r2SCAN+U predicts that La2CuMnO6 [C2/m, #12] has an electron occupation of the 3d subshell per manganese atom of 4.8, a band center ε_3d − E_VBM of occupied Mn states of -4.03 eV, an electron occupation of the 2p subshell per oxygen atom of 4.9 and a band center ε_2p − E_VBM of occupied O states of -2.65 eV. r2SCAN gives LaCuMgS3 [P21/m, #11] an electron occupation of the 5d subshell per lanthanum atom of 1.8, an electron occupation of the 4f subshell per lanthanum atom of 0.2, a band center ε_4f − E_VBM of occupied La states of -2.11 eV, an electron occupation of the 3d subshell per copper atom of 9.7, a band center ε_3d − E_VBM of occupied Cu states of -2.14 eV and an electron occupation of the 3p subshell per sulfur atom of 5.0. r2SCAN gives Sc2Ni2Pd [P4/mbm, #127] an electron occupation of the 3d subshell per scandium atom of 1.8, a centre of gravity of the occupied Sc 3d states with respect to the Fermi energy of -2.36 eV, an electron occupation of the 3d subshell per nickel atom of 8.9, a centre of gravity of the occupied Ni 3d states with respect to the Fermi energy of -2.03 eV, an electron occupation of the 4d subshell per palladium atom of 9.4 and a centre of gravity of the occupied Pd 4d states with respect to the Fermi energy of -3.12 eV. r2SCAN+U predicts that CsUF5 [Imma] has an electron occupation of the 5p subshell per cesium atom of 6.0, a band center ε_5p − E_VBM of occupied Cs states of -7.71 eV, an electron occupation of the 6d subshell per uranium atom of 1.1, a band center ε_6d − E_VBM of occupied U states of -5.61 eV, an electron occupation of the 5f subshell per uranium atom of 2.7 and a band center ε_5f − E_VBM of occupied U states of -1.19 eV. r2SCAN gives Li2Y2PaS6 [C2/m, #12] an electron occupation of the 4d subshell per yttrium atom of 1.7, an electron occupation of the 6d subshell per protactinium atom of 2.4, an electron occupation of the 5f subshell per protactinium atom of 1.8, a band center ε_5f − E_VBM of occupied Pa states of -1.36 eV, an electron occupation of the 3p subshell per sulfur atom of 4.7 and a band center ε_3p − E_VBM of occupied S states of -3.64 eV. r2SCAN predicts that PdPtAu6 [P4/mmm] has an electron occupation of the 4d subshell per palladium atom of 9.5, a centre of gravity of the occupied Pd 4d states with respect to the Fermi energy of -2.01 eV, an electron occupation of the 5d subshell per platinum atom of 9.3, a centre of gravity of the occupied Pt 5d states with respect to the Fermi energy of -2.20 eV, an electron occupation of the 5d subshell per gold atom of 9.7 and a centre of gravity of the occupied Au 5d states with respect to the Fermi energy of -4.09 eV. r2SCAN predicts that B2 LaTl has an electron occupation of the 5d subshell per lanthanum atom of 2.1, a centre of gravity of the occupied La 5d states with respect to the Fermi energy of -1.71 eV, an electron occupation of the 4f subshell per lanthanum atom of 0.1, a centre of gravity of the occupied La 4f states with respect to the Fermi energy of -1.07 eV, an electron occupation of the 6s subshell per thallium atom of 1.4 and a centre of gravity of the occupied Tl 6s states with respect to the Fermi energy of -6.59 eV. r2SCAN predicts that MgAg6Al [P-6m2, #187] has an electron occupation of the 4d subshell per silver atom of 9.8, a centre of gravity of the occupied Ag 4d states with respect to the Fermi energy of -5.26 eV, an electron occupation of the 3p subshell per aluminum atom of 2.8 and a centre of gravity of the occupied Al 3p states with respect to the Fermi energy of -3.35 eV. r2SCAN predicts that Ca4Ga2Sn5 [P2/m, #10] has an electron occupation of the 4s subshell per gallium atom of 1.3, a centre of gravity of the occupied Ga 4s states with respect to the Fermi energy of -6.20 eV, an electron occupation of the 4p subshell per gallium atom of 2.5, a centre of gravity of the occupied Ga 4p states with respect to the Fermi energy of -2.69 eV, an electron occupation of the 5s subshell per tin atom of 1.6 and a centre of gravity of the occupied Sn 5s states with respect to the Fermi energy of -7.13 eV. r2SCAN gives Sc5Sn2As [I4/mcm, #140] an electron occupation of the 3d subshell per scandium atom of 1.9, a centre of gravity of the occupied Sc 3d states with respect to the Fermi energy of -1.52 eV, an electron occupation of the 5s subshell per tin atom of 1.4, a centre of gravity of the occupied Sn 5s states with respect to the Fermi energy of -7.91 eV, an electron occupation of the 5p subshell per tin atom of 3.3 and a centre of gravity of the occupied Sn 5p states with respect to the Fermi energy of -2.61 eV. r2SCAN predicts that CsGa(SeO4)2 [C2/m] has an electron occupation of the 4p subshell per selenium atom of 1.4, a band center ε_4p − E_VBM of occupied Se states of -5.33 eV, an electron occupation of the 2p subshell per oxygen atom of 4.9 and a band center ε_2p − E_VBM of occupied O states of -2.20 eV. r2SCAN predicts that Fe3PtP8 [P2/m] has an electron occupation of the 3d subshell per iron atom of 7.0, a centre of gravity of the occupied Fe 3d states with respect to the Fermi energy of -2.16 eV, an electron occupation of the 5d subshell per platinum atom of 8.6, a centre of gravity of the occupied Pt 5d states with respect to the Fermi energy of -5.03 eV, an electron occupation of the 3p subshell per phosphorus atom of 3.4 and a centre of gravity of the occupied P 3p states with respect to the Fermi energy of -4.42 eV. r2SCAN+rVV10 predicts that BaMnSb2 [I4/mmm] has an electron occupation of the 5p subshell per antimony atom of 4.2 and a centre of gravity of the occupied Sb 5p states with respect to the Fermi energy of -2.35 eV. r2SCAN predicts that Mg6AlBi [Amm2, #38] has an electron occupation of the 3p subshell per aluminum atom of 3.2, a centre of gravity of the occupied Al 3p states with respect to the Fermi energy of -2.68 eV, an electron occupation of the 6s subshell per bismuth atom of 1.9, a centre of gravity of the occupied Bi 6s states with respect to the Fermi energy of -11.45 eV, an electron occupation of the 6p subshell per bismuth atom of 4.4 and a centre of gravity of the occupied Bi 6p states with respect to the Fermi energy of -3.48 eV. r2SCAN+rVV10 predicts that C18H10O4 [P-1, #2] has an electron occupation of the 2p subshell per carbon atom of 2.7, a band center ε_2p − E_VBM of occupied C states of -5.62 eV, an electron occupation of the 1s subshell per hydrogen atom of 0.7, a band center ε_1s − E_VBM of occupied H states of -6.46 eV, an electron occupation of the 2p subshell per oxygen atom of 4.4 and a band center ε_2p − E_VBM of occupied O states of -4.96 eV. r2SCAN gives CaCuAs2 [Pnma, #62] an electron occupation of the 3d subshell per copper atom of 9.7, a centre of gravity of the occupied Cu 3d states with respect to the Fermi energy of -3.07 eV, an electron occupation of the 4s subshell per arsenic atom of 1.8, a centre of gravity of the occupied As 4s states with respect to the Fermi energy of -10.73 eV, an electron occupation of the 4p subshell per arsenic atom of 4.0 and a centre of gravity of the occupied As 4p states with respect to the Fermi energy of -2.86 eV. r2SCAN predicts that CuAu8Ga2 [C2/m, #12] has an electron occupation of the 4p subshell per gallium atom of 2.3 and a centre of gravity of the occupied Ga 4p states with respect to the Fermi energy of -3.96 eV. r2SCAN gives V5W4Fe [P4/mmm] an electron occupation of the 3d subshell per vanadium atom of 3.9, a centre of gravity of the occupied V 3d states with respect to the Fermi energy of -1.78 eV, an electron occupation of the 5d subshell per tungsten atom of 5.1, a centre of gravity of the occupied W 5d states with respect to the Fermi energy of -2.29 eV, an electron occupation of the 3d subshell per iron atom of 6.7 and a centre of gravity of the occupied Fe 3d states with respect to the Fermi energy of -2.75 eV. r2SCAN gives Na3Sr2RuO6 [C2/m] an electron occupation of the 4d subshell per ruthenium atom of 5.6, a band center ε_4d − E_VBM of occupied Ru states of -3.81 eV, an electron occupation of the 2p subshell per oxygen atom of 5.1 and a band center ε_2p − E_VBM of occupied O states of -2.08 eV. r2SCAN gives Mg2Ir2Al [Immm, #71] an electron occupation of the 5d subshell per iridium atom of 8.5, a centre of gravity of the occupied Ir 5d states with respect to the Fermi energy of -2.52 eV, an electron occupation of the 3p subshell per aluminum atom of 2.4 and a centre of gravity of the occupied Al 3p states with respect to the Fermi energy of -3.71 eV. r2SCAN predicts that EuNiIO6 [P312, #149] has an electron occupation of the 5d subshell per europium atom of 1.0, a centre of gravity of the occupied Eu 5d states with respect to the Fermi energy of -4.26 eV, an electron occupation of the 4f subshell per europium atom of 6.3, a centre of gravity of the occupied Eu 4f states with respect to the Fermi energy of -1.08 eV, an electron occupation of the 3d subshell per nickel atom of 8.2 and a centre of gravity of the occupied Ni 3d states with respect to the Fermi energy of -1.74 eV. r2SCAN predicts that FePd3 [P63/mmc, #194] has an electron occupation of the 3d subshell per iron atom of 6.3, a centre of gravity of the occupied Fe 3d states with respect to the Fermi energy of -3.97 eV, an electron occupation of the 4d subshell per palladium atom of 9.4 and a centre of gravity of the occupied Pd 4d states with respect to the Fermi energy of -2.89 eV. r2SCAN+rVV10 gives Na2CeAcSe4 [P2/m, #10] an electron occupation of the 4p subshell per selenium atom of 4.8 and a band center ε_4p − E_VBM of occupied Se states of -2.57 eV. r2SCAN predicts that Ce2Ru2Pb [Cmmm, #65] has an electron occupation of the 5d subshell per cerium atom of 2.4, a centre of gravity of the occupied Ce 5d states with respect to the Fermi energy of -2.48 eV, an electron occupation of the 4f subshell per cerium atom of 1.1, a centre of gravity of the occupied Ce 4f states with respect to the Fermi energy of -1.20 eV, an electron occupation of the 4d subshell per ruthenium atom of 7.3 and a centre of gravity of the occupied Ru 4d states with respect to the Fermi energy of -2.28 eV.